DFT results

Task: estimate the SevenNet-l3i5 (machine-learned potential) result for PdAuCu3(0 0 1) (C2/c) (6.5 Å thick film).
Answer: surface formation energy 1.09 J m⁻²

Q: What does r2SCAN+rVV10 give for a two-dimensional (2D) nanosheet of AuCoF6 (P-1) (3-layer)?
A: The CBM depth below vacuum is 7.43 eV.

Q: What does HSE06+BSE give for a two-dimensional (2D) nanosheet of SnS (stannous sulfide) (Cmc21) (1 layer thick)?
A: The binding energy of the lowest Q = 0 exciton is 0.634 eV and the EX (lowest bright state) is 1.707 eV.

Task: estimate the vdW-DF2 result for Sr4Ir2CoPt (Pm).
Answer: total magnetic moment per atom 0.20 Bohr magnetons per atom